Compound; Functional; Remark; Result
melt-quenched amorphous Si95H5 (2.312 g/cm3); r2SCAN+rVV10; "a learned potential made the glass; this method failed its lab check; its conductivities tend to be low"; Allen-Feldman thermal conductivity (600 K) 0.809 W/(m K)
melt-quenched amorphous (In2O3)0.6(Al2O3)0.4; r2SCAN+rVV10; "a learned potential made the glass; this method failed its lab check; its conductivities tend to be low"; "Allen-Feldman thermal conductivity (100 K) 0.409 W/(m K); Allen-Feldman thermal conductivity (150 K) 0.556 W/(m K); Allen-Feldman thermal conductivity (200 K) 0.661 W/(m K); Allen-Feldman thermal conductivity (250 K) 0.735 W/(m K); Allen-Feldman thermal conductivity (400 K) 0.855 W/(m K); Allen-Feldman thermal conductivity (500 K) 0.893 W/(m K)"
melt-quenched amorphous Ge22Sb36S42 (at.%); r2SCAN+rVV10; "a learned potential made the glass; this method failed its lab check; its conductivities tend to be low"; "Allen-Feldman thermal conductivity (100 K) 0.153 W/(m K); Allen-Feldman thermal conductivity (150 K) 0.165 W/(m K); Allen-Feldman thermal conductivity (200 K) 0.170 W/(m K); Allen-Feldman thermal conductivity (250 K) 0.173 W/(m K); Allen-Feldman thermal conductivity (400 K) 0.176 W/(m K); Allen-Feldman thermal conductivity (500 K) 0.177 W/(m K)"
melt-quenched amorphous (Al2O3)0.418(TiO2)0.411(ZrO2)0.17; r2SCAN+rVV10; "a learned potential made the glass; this method failed its lab check; its conductivities tend to be low"; "Allen-Feldman thermal conductivity (100 K) 0.518 W/(m K); Allen-Feldman thermal conductivity (150 K) 0.799 W/(m K); Allen-Feldman thermal conductivity (200 K) 1.02 W/(m K); Allen-Feldman thermal conductivity (250 K) 1.18 W/(m K); Allen-Feldman thermal conductivity (400 K) 1.44 W/(m K); Allen-Feldman thermal conductivity (500 K) 1.53 W/(m K)"
melt-quenched amorphous As19Sb31Se50 (at.%); r2SCAN+rVV10; "a learned potential made the glass; this method failed its lab check; its conductivities tend to be low"; "Allen-Feldman thermal conductivity (100 K) 0.144 W/(m K); Allen-Feldman thermal conductivity (150 K) 0.153 W/(m K); Allen-Feldman thermal conductivity (200 K) 0.156 W/(m K); Allen-Feldman thermal conductivity (250 K) 0.158 W/(m K); Allen-Feldman thermal conductivity (400 K) 0.160 W/(m K); Allen-Feldman thermal conductivity (500 K) 0.161 W/(m K)"
melt-quenched amorphous (SiO2)0.592(B2O3)0.183(TiO2)0.225; r2SCAN+rVV10; "a learned potential made the glass; this method failed its lab check; its conductivities tend to be low"; "Allen-Feldman thermal conductivity (100 K) 0.387 W/(m K); Allen-Feldman thermal conductivity (150 K) 0.519 W/(m K); Allen-Feldman thermal conductivity (200 K) 0.612 W/(m K); Allen-Feldman thermal conductivity (250 K) 0.681 W/(m K); Allen-Feldman thermal conductivity (400 K) 0.809 W/(m K); Allen-Feldman thermal conductivity (500 K) 0.859 W/(m K)"
melt-quenched amorphous (HfO2)0.684(Al2O3)0.316; r2SCAN+rVV10; "a learned potential made the glass; this method failed its lab check; its conductivities tend to be low"; "Allen-Feldman thermal conductivity (100 K) 0.378 W/(m K); Allen-Feldman thermal conductivity (150 K) 0.561 W/(m K); Allen-Feldman thermal conductivity (200 K) 0.710 W/(m K); Allen-Feldman thermal conductivity (250 K) 0.822 W/(m K); Allen-Feldman thermal conductivity (400 K) 1.01 W/(m K); Allen-Feldman thermal conductivity (500 K) 1.08 W/(m K)"
melt-quenched amorphous C55H45 (2.090 g/cm3); r2SCAN+rVV10; "a learned potential made the glass; the glass is under strong stress; this method failed its lab check; its conductivities tend to be low"; "Allen-Feldman thermal conductivity (100 K) 0.401 W/(m K); Allen-Feldman thermal conductivity (150 K) 0.674 W/(m K); Allen-Feldman thermal conductivity (200 K) 0.913 W/(m K); Allen-Feldman thermal conductivity (250 K) 1.11 W/(m K); Allen-Feldman thermal conductivity (400 K) 1.54 W/(m K); Allen-Feldman thermal conductivity (500 K) 1.71 W/(m K)"
melt-quenched amorphous (ZrO2)0.609(La2O3)0.149(TiO2)0.138(SiO2)0.103; r2SCAN+rVV10; "a learned potential made the glass; this method failed its lab check; its conductivities tend to be low"; "Allen-Feldman thermal conductivity (100 K) 0.428 W/(m K); Allen-Feldman thermal conductivity (150 K) 0.597 W/(m K); Allen-Feldman thermal conductivity (200 K) 0.718 W/(m K); Allen-Feldman thermal conductivity (250 K) 0.803 W/(m K); Allen-Feldman thermal conductivity (400 K) 0.934 W/(m K); Allen-Feldman thermal conductivity (500 K) 0.974 W/(m K)"
melt-quenched amorphous (SiO2)0.947(Al2O3)0.053; r2SCAN+rVV10; "a learned potential made the glass; this method failed its lab check; its conductivities tend to be low"; Allen-Feldman thermal conductivity (600 K) 1.14 W/(m K)
melt-quenched amorphous Ga7Te78Se15 (at.%); r2SCAN+rVV10; "a learned potential made the glass; this method failed its lab check; its conductivities tend to be low"; Allen-Feldman thermal conductivity (600 K) 0.138 W/(m K)
melt-quenched amorphous (La2O3)0.471(TiO2)0.529; r2SCAN+rVV10; "a learned potential made the glass; this method failed its lab check; its conductivities tend to be low"; Allen-Feldman thermal conductivity (600 K) 0.880 W/(m K)
melt-quenched amorphous (HfO2)0.346(ZrO2)0.324(La2O3)0.117(TiO2)0.212; r2SCAN+rVV10; "a learned potential made the glass; this method failed its lab check; its conductivities tend to be low"; Allen-Feldman thermal conductivity (600 K) 0.991 W/(m K)
melt-quenched amorphous As10Se90 (at.%); r2SCAN+rVV10; "a learned potential made the glass; this method failed its lab check; its conductivities tend to be low"; Allen-Feldman thermal conductivity (600 K) 0.138 W/(m K)
melt-quenched amorphous Hf0.57Al0.43O0.714N0.714; r2SCAN+rVV10; "a learned potential made the glass; this method failed its lab check; its conductivities tend to be low"; Allen-Feldman thermal conductivity (600 K) 0.949 W/(m K)
melt-quenched amorphous Si33H28N28C11 (2.725 g/cm3); r2SCAN+rVV10; "a learned potential made the glass; this method failed its lab check; its conductivities tend to be low"; "Allen-Feldman thermal conductivity (100 K) 0.436 W/(m K); Allen-Feldman thermal conductivity (150 K) 0.686 W/(m K); Allen-Feldman thermal conductivity (200 K) 0.876 W/(m K); Allen-Feldman thermal conductivity (250 K) 1.02 W/(m K); Allen-Feldman thermal conductivity (400 K) 1.28 W/(m K); Allen-Feldman thermal conductivity (500 K) 1.37 W/(m K)"
amorphous B49H30N21 at 2.272 g/cm³; r2SCAN+rVV10; "a learned potential made the glass; this method failed its lab check; its conductivities tend to be low"; Allen-Feldman thermal conductivity (600 K) 1.90 W/(m K)
amorphous Si92P8 oxide; r2SCAN+rVV10; "a learned potential made the glass; this method failed its lab check; its conductivities tend to be low"; Allen-Feldman thermal conductivity (600 K) 1.05 W/(m K)
melt-quenched amorphous (Al2O3)0.73(Ta2O5)0.27; r2SCAN+rVV10; "a learned potential made the glass; this method failed its lab check; its conductivities tend to be low"; Allen-Feldman thermal conductivity (600 K) 1.23 W/(m K)
amorphous Al50Ta50 oxide; r2SCAN+rVV10; "a learned potential made the glass; this method failed its lab check; its conductivities tend to be low"; Allen-Feldman thermal conductivity (600 K) 0.924 W/(m K)
amorphous In51Si27Ge22 oxide; r2SCAN+rVV10; "a learned potential made the glass; this method failed its lab check; its conductivities tend to be low"; "Allen-Feldman thermal conductivity (100 K) 0.374 W/(m K); Allen-Feldman thermal conductivity (150 K) 0.481 W/(m K); Allen-Feldman thermal conductivity (200 K) 0.550 W/(m K); Allen-Feldman thermal conductivity (250 K) 0.598 W/(m K); Allen-Feldman thermal conductivity (400 K) 0.675 W/(m K); Allen-Feldman thermal conductivity (500 K) 0.700 W/(m K)"
melt-quenched amorphous Ge37As30S33 (at.%); r2SCAN+rVV10; "a learned potential made the glass; this method failed its lab check; its conductivities tend to be low"; "Allen-Feldman thermal conductivity (100 K) 0.195 W/(m K); Allen-Feldman thermal conductivity (150 K) 0.214 W/(m K); Allen-Feldman thermal conductivity (200 K) 0.223 W/(m K); Allen-Feldman thermal conductivity (250 K) 0.227 W/(m K); Allen-Feldman thermal conductivity (400 K) 0.233 W/(m K); Allen-Feldman thermal conductivity (500 K) 0.234 W/(m K)"
amorphous As32Ge30Te38; r2SCAN+rVV10; "a learned potential made the glass; this method failed its lab check; its conductivities tend to be low"; Allen-Feldman thermal conductivity (600 K) 0.158 W/(m K)
amorphous As11Ge11Se78; r2SCAN+rVV10; "a learned potential made the glass; this method failed its lab check; its conductivities tend to be low"; "Allen-Feldman thermal conductivity (100 K) 0.119 W/(m K); Allen-Feldman thermal conductivity (150 K) 0.125 W/(m K); Allen-Feldman thermal conductivity (200 K) 0.128 W/(m K); Allen-Feldman thermal conductivity (250 K) 0.130 W/(m K); Allen-Feldman thermal conductivity (400 K) 0.132 W/(m K); Allen-Feldman thermal conductivity (500 K) 0.132 W/(m K)"